Crystal & Space group & Case & Theory & Remark & Result \\
\hline
exit-channel complex of the gas-phase SiCl$_{3}$CH$_{2}$CH$_{3}$ + Zn(C$_{2}$H$_{5}$)$_{2}$ → SiCl$_{2}$(CH$_{2}$CH$_{3}$)$_{2}$ + Zn(C$_{2}$H$_{5}$)Cl ligand exchange & - & spin singlet & PW6B95-D3(BJ)//ωB97X-D3(BJ) & not checked against measurements & enthalpy at 298 K relative to the separated reactants -115.6 kJ/mol \\
amorphous HfO2 with 6.7 OH per nm² & - & S atom (in a molecule with no bond to the surface; bonded to 2 C) of intact adsorbed thiophene, coverage 0.84 per nm² & r2SCAN ΔSCF on r2SCAN+rVV10 geometries & not checked against measurements; one small patch, and a learned potential made the glass & core-level S 2p3/2 binding-energy shift (relative to S bonded to 2 C in gaseous thiophene) -0.96 eV; initial-state part of the S 2p3/2 shift (relative to S bonded to 2 C in gaseous thiophene) 0.31 eV; final-state (screening) part of the S 2p3/2 shift (relative to S bonded to 2 C in gaseous thiophene) -1.27 eV \\
single Au adatom at a close-packed step of Al(100) & - & - & transition-state theory on RPBE with r2SCAN+rVV10's prefactor & the same calculation in r2SCAN+rVV10 missed its lab check on barriers & rate per path of hopping along the step's foot (25 °C) 56000 s⁻¹; rate per path of hopping along the step's foot (100 °C) 2e+06 s⁻¹; rate per path of hopping along the step's foot (250 °C) 1.1e+08 s⁻¹; rate per path of hopping along the step's foot (400 °C) 1.1e+09 s⁻¹ \\
aqueous etching reaction in which HF acts with H$_{3}$PO$_{4}$ to split the Si–N bond of Si(NHSiH$_{3}$)$_{2}$(NH$_{2}$)-NH$_{2}$ (a model cluster for Si3N4) & - & 3 more waters included explicitly, 1 mol dm⁻³ etchant with its components already associated, proceeds associatively, not by the lowest path found & PBE0-D3(BJ)/SMD//B3LYP-D4 & this method missed its lab check; ωB97M-V's Si-N barriers are far below those from measured etch rates & Gibbs energy barrier at 25 °C (largest rise from the reactants or any minimum reached first) 45.9 kJ/mol \\
freestanding graphene & - & recoil ejection of C from the surface, single trajectory, 22.07 eV given to the C atom on top of the slab (3 C-C bonds to the surface), directed 25° off the outward normal along a random unobstructed azimuth, 3.91 nm² lateral cell, 0 K & r2SCAN molecular dynamics & - & gain in potential energy (at 3.43 fs) 3.46 eV; gain in potential energy (at 6.77 fs) 8.18 eV; gain in potential energy (at 10.79 fs) 11.83 eV; gain in potential energy (at 14.86 fs) 13.78 eV; gain in potential energy (at 20.75 fs) 15.64 eV; gain in potential energy (at 27.84 fs) 16.96 eV \\
antipolar Pbca phase of HfO$_{2}$ with Y substituted on 6.25% of the cation sites and 1.56% of the O sites vacant for charge compensation & - & coherent with the (111) plane of the polar phase at +2% biaxial strain, in its own most stable orientation, one SQS supercell (Hf$_{30}$Y$_{2}$O$_{63}$) & r2SCAN+rVV10 & not checked against measurements & shortest edge of the pseudocubic cell 5.087 Å; middle edge of the pseudocubic cell 5.107 Å; longest edge of the pseudocubic cell 5.265 Å \\
AlSb & F-43m & recoiling Al atom, bonded to 4 Sb, 144-atom cell at 0 K, kicked along [0.34 0.92 -1], 49° from pointing at a bonded neighbour, on a line that passes 1.1 Å from the Al atom 4.2 Å ahead, one trajectory after a recoil of 7.57 eV & HSE06 on r2SCAN geometries & not checked against measurements & potential energy over the perfect crystal's (at the trajectory's highest frame) 6.98 eV \\
Ge(100)-(2×1), with one OH and one H on each dimer, and every OH on the same side of the row & - & recoil ejection of H from the surface, kick along the outward normal to the H atom, which has 1 H-O bond to the surface and is outermost, 1.28 nm² cell at 0 K & r2SCAN molecular dynamics & not checked against measurements & outward kinetic energy left to the H once it has escaped (estimated after a recoil of 5.664 eV) 0.18 eV; outward kinetic energy left to the H once it has escaped (estimated after a recoil of 6.978 eV) 1.71 eV \\